{"formula": "Na2AgPO4", "sg": "I-42m", "case": "(100) surface, 4.8 Å film", "xc": "hybrid DFT (HSE06)", "calculated lowest direct band-gap energy E_dir [eV]": 4.432}
{"formula": "AlAuTa2(110) surface", "sg": "P4mm, No. 99", "case": "4.0 Å film", "xc": "DFT (r2SCAN)", "workfunction [eV]": 4.58}
{"formula": "Au4GaHf", "sg": "Cmmm, No. 65", "xc": "r²SCAN+SOC", "calculated E_gap [eV]": 0.00}
{"formula": "AgAs2CsSi", "sg": "C2/m, No. 12", "case": "V_Ag^×, 30-atom cell", "xc": "DFT (r2SCAN)", "remark": "doubtful: the moment doesn't fit the electron count, so bands are partly filled on this k-mesh", "net spin magnetization integrated over the cell [Bohr magnetons]": 0.519, "highest spin moment of any atom [Bohr magnetons]": 0.089}